Computed values

| formula | symmetry | system | theory | remark | result |
|---|---|---|---|---|---|
| bixbyite In2O3 | - | pair made of a substitutional aluminum impurity at the indium site and a substitutional zinc impurity at the indium site, defect charge -1, sites: In (6 × O at 2.18 Å) and In (6 × O at 2.13–2.23 Å) | r²SCAN | such values missed their lab check | initial-state O 1s binding-energy shift from the perfect crystal (one atom 3.4 Å from the defect's centre) -0.53 eV; initial-state O 1s binding-energy shift from the perfect crystal (one atom 3.5 Å from the defect's centre) -0.54 eV; initial-state O 1s binding-energy shift from the perfect crystal (one atom 3.6 Å from the defect's centre) -0.66 eV |
| β-Si3N4(0001) with 6.0 F and 6.0 NH per nm² | - | C atom (bonded to 3 H and Al; one of 2 alike) of intact adsorbed AlMe2Cl, coverage 0.67 per nm² | HSE06 ΔSCF on r²SCAN+rVV10 geometries | its lab check passed, but had no case like this | core-level C 1s binding energy (from the vacuum level of the adsorbate-free surface, calibrated to one measured line) 288.52 eV |
| O vacancy with added 2 H near the interface of SiO2 on the polar faces of 4H-SiC | - | d = 5.0 Å into a-SiO2 from interface 1, 4H-SiC(0001) Si face / a-SiO2 | HISS | one site in one model; one charge is only metastable; the passivant doesn't stay bonded at the defect; the same calculation in HSE06 missed its lab check | transition level above valence band of 4H-SiC (+4/+2) -1.07 eV; transition level above valence band of 4H-SiC (+3/+2) -2.28 eV; transition level above valence band of 4H-SiC (+1/0) -2.01 eV |
| OH-terminated α-cristobalite SiO2(101) with 4.9 single Si-OH groups per nm² | - | band of the O-H stretch of OH bonded to Hf and Si (one mode per cell) at the reacting site after the step Hf-O-H* + SiH(NMe2)3 → Hf-O-SiH(NMe2)2* + HNMe2 (earlier: HfCl4 binds at O-H and loses Cl as HCl, then H2O replaces the grafted group's Cl with OH, releasing HCl (three times)), supercell cross-section 1.6 nm² | PBEsol | the product may have lower forms | mean length of the stretching bonds 0.981 Å |
| α-CaF2 | - | hydrogen interstitial defect, total magnetization (μB): 0 for q = +1, 1 for q = 0 | HISS | one charge is never the lowest (negative U) | mass-weighted displacement ΔQ between the charge states (+1/0) 4.54 amu^½ Å; largest displacement of an atom between the charge states (+1/0) 1.92 Å |
| Ir | Fm-3m | freestanding [111]-oriented nanowire, 1.52 nm in diameter,, 85 atoms per unit cell | r²SCAN | - | density of states at the Fermi level 1.10 states/(eV atom) |
| (Zn, O)-codoped zb-AlN (Zn on 4.17% of cation sites, O on 4.17% of anion sites) | - | zero pressure, one Al46Zn2N46O2 SQS | r²SCAN+rVV10 | the same calculation in HSE06 missed its lab check | calculated band gap (counting any defect levels) 3.53 eV |
| amorphous In-Ga-O with In:Ga = 1:1 | - | O atom (bonded to 3 In; 3.38 Å from the defect) at an O vacancy (charge 0; the missing O was bonded to 2 In and 1 Ga; nearest metals Ga at 1.6 Å, In at 2.0 Å, In at 2.3 Å, In at 3.6 Å and In at 3.7 Å) | HSE06 on r²SCAN geometries | such values missed their lab check; a learned potential made the glass | quadrupole coupling C_Q of ¹⁷O 6.06 MHz |
| fluorinated α-Al2O3(0001), with 15.3 F per nm² | - | ligand transfer F* + TiCl4 → Cl* + TiFCl3, which hands Cl to a top Al atom (originally bonded to 3 O and 3 F; already with 1 Cl in place of as many F), 1.37 nm² cell | r²SCAN+rVV10 | not checked against measurements; a surface atom is also pulled from its site | reaction energy (from the separated reactants to the adsorbed products, before desorption) 1.62 eV |
| amorphous In-Zn-O with In:Zn = 5:1 | - | In atom (bonded to 5 O; 3.23 Å from the defect) at two interstitial H from a split H2 (charge 0; as one H on metal and a hydroxyl; the metals nearest to either H are In at 1.8 Å, Zn at 2.3 Å, In at 2.6 Å, In at 2.8 Å and In at 3.2 Å) | LAK on r²SCAN geometries | such values missed their lab check, which had only other elements; a learned potential made the glass | quadrupole coupling C_Q of ¹¹⁵In 208 MHz |
| Si dangling bond (three O back bonds) near the SiO2/Si(001) interface (model 3) | - | 3.6 Å into the amorphous SiO2 from interface 2, total charge 0, reaction: Si• + HF → Si-F + H | r²SCAN | one path at one site in one model; not checked against measurements | reaction energy from separated reactants to separated products -1.05 eV |
| ZnO | - | substitutional vanadium impurity at the zinc site, charge +1, spin 1, about C3v symmetry, nucleus: V with 4 O at 1.91 to 1.92 Å, part of the defect and with the most spin | r²SCAN on HSE06 geometries | - | net spin on the atom (in its Voronoi cell) 1.829 electrons |
| gaseous LaEt3⁻ | - | doublet, anion of: triethyllanthanum | ωB97X-D3(BJ) | - | zero-point energy 5.085 eV |
| GaN | - | pair made of a substitutional arsenic impurity at the nitrogen site and a substitutional scandium impurity at the gallium site, charge +2, spin 1, about Cs symmetry, nucleus: As with 3 Ga at 2.39 to 2.41 Å and 1 Sc at 2.52 Å, part of the defect and with the most spin | PBEsol on HSE06 geometries | the isotropic part lacks core polarization; in a test radical the isotropic part was over 25% off the all-electron value | isotropic ⁷⁵As hyperfine coupling a -7.89 MHz; axial ⁷⁵As hyperfine coupling b (A∥ = a + 2b) -63.2 MHz |
| c-BN | - | pair made of a substitutional carbon impurity at the boron site and a substitutional oxygen impurity at the nitrogen site, lowest-energy structure taken separately for each charge | DD-r²SCAN | not checked against measurements | lowest principal value of the elastic dipole (positive if it expands the crystal) (charge 0) -6.1 eV; middle principal value of the elastic dipole (positive if it expands the crystal) (charge 0) -6.1 eV; highest principal value of the elastic dipole (positive if it expands the crystal) (charge 0) 24.5 eV |
| reaction Ru(C6H6)(chd)* → Ru(C6H6)* + chd* on Al/Ru-terminated RuAl(110) | - | chd: 1,3-cyclohexadiene | RPBE//rev-vdW-DF2 | this method puts whole depositions too far uphill | reaction energy (each species adsorbed separately) -1.93 eV |
| (110) facet of CuI | - | reaction Cu* + PMe3(g) → Cu(PMe3)* at a top Cu atom (originally bonded to 3 I), 1.52 nm^2 surface supercell | r²SCAN+rVV10 | not checked against measurements; includes a rearrangement of the surface | reaction energy of the ligand's uptake -1.42 eV |
| ordered Hf0.5Zr0.5O2 | Pc | pair made of a substitutional tungsten impurity at the hafnium site and the oxygen vacancy, polar orthorhombic phase, Hf and Zr in alternate (001) planes, charge -1, spin 1/2, on the O site with 1 Hf and 2 Zr at a mean 2.11 Å, about C1 symmetry, nucleus: Zr with 6 O at 2.15 to 2.40 Å and 1 W at 2.81 Å, 2.81 Å from the atom with the most spin | HSE06 | hardly checked against measurements for such a metal; this charge is never the stable one; the ground state is unsure; the isotropic part is numerically unsure by about 3 MHz; the isotropic part lacks core polarization | principal ⁹¹Zr hyperfine value (smallest in size) 16.4 MHz; principal ⁹¹Zr hyperfine value (middle in size) 20.0 MHz; principal ⁹¹Zr hyperfine value (largest in size) 23.6 MHz |
| Ga vacancy near the pseudomorphic Al0.5Ga0.5N/GaN(0001) interface | - | in GaN, 3.6 Å from interface 1 (GaN (0001), Ga face, against Al0.5Ga0.5N), 4 N neighbours | TASK | one site in one model; the same calculation in HSE06 missed its lab check | effective correlation energy U (charge -1) 0.44 eV; effective correlation energy U (charge -2) 0.43 eV |
| shorted metal-ferroelectric-metal structure of Pca2_1 Hf0.5Zr0.5O2(111) with Ru(0001) as top and bottom electrodes | - | 6 cation planes thick, ordered alloy, hcp Ru strained to fit the film, abrupt single-domain model, polarization counted from cubic fluorite, with Hf in place of all the outermost cations at its top interface | RPBE on r²SCAN+rVV10 geometries | not checked against measurements | difference between the polarities in the two interfaces' mean electron barrier (polarized up minus down) -0.03 eV; energy difference between the polarities (polarized up minus down) -0.01 J/m² |
| amorphous In-Zn-O with In:Zn = 1:5 | - | Zn atom (neighbours O at 1.89, 1.91 and 1.94 Å; nearest metal Zn at 2.71 Å; 1.85 Å from the defect) at an O vacancy (charge +2; the missing O was bonded to 4 Zn; nearest metals Zn at 1.9 Å, Zn at 1.9 Å, Zn at 2.1 Å, Zn at 2.3 Å and Zn at 3.4 Å) | r²SCAN | not checked against measurements; a learned potential made the glass; includes a lasting rearrangement of the glass; without the cell's charged background, about 0.2 eV higher per unit of positive charge; with the core hole its sign may differ | initial-state Zn 1s binding-energy shift (relative to its element's mean in the defect-free film) 1.01 eV; initial-state Zn 1s binding-energy shift (relative to the same atom without the defect) 0.83 eV |
| bare (001) surface of monoclinic HfO2 | - | C atom (in C2H5O; bonded to 3 H and C) of reacted Si(OEt)4 (split into C6H15O3Si (on Hf and O) and C2H5O (on Hf)), adsorbed at an areal density of 0.95/nm² | r²SCAN on r²SCAN+rVV10 geometries | the surface is metastable, as it has a lower form; other products may be lower | Bader charge of C (ground state) -0.04 e; Bader charge of C (with the core hole, counting its charge) -1.14 e; adsorbate's gain of Bader electrons with the core hole (which overstates the charge transfer) 0.15 |
| sphalerite-structure GaN:(Sr,Hf) with 4.17 at.% Sr and 4.17 at.% Hf relative to all cations | - | zero pressure, one Ga44Sr2Hf2N48 SQS | LDA | not checked against measurements | lattice constant a 4.514 Å |
| 2H polytype of WS2 (P63/mmc) with selenium replacing 6.25% of the sulfur (2.3×10²¹ dopant atoms per cm³) | - | layered bulk, periodic dopants (q = 0), undoped r2SCAN+rVV10 cell, w/o SOC | r²SCAN on r²SCAN+rVV10 geometries | not checked against measurements | number of free carriers per dopant in the host's bands 0.00 |